With PBEsol, we obtain for InGaPSb(11-20) (R3m, No. 160) (t_film = 4.2 Å) a surface formation energy of 0.32 J m⁻².
With PBEsol0, we obtain for a neutral W vacancy (site 3 of 3) in W3MoO12 (P4) (32-atom cell) a calculated width of the largest electronic gap close to E_F of 1.094 eV, a calculated HOMO-LUMO gap of 1.094 eV and a maximum atom-resolved spin moment of 0.413 μ_B.
With PBEsol+D3, we obtain for N substituting for O in rutile GeO2 (P42/mnm) (1 in 16) a net spin magnetisation per cell of 1 μ_B and a maximum atom-resolved spin moment of 0.812 μ_B.
With LDA, we obtain for TaNb4VN6 (P-6, No. 174) an enthalpy of formation of -1.52 eV per atom.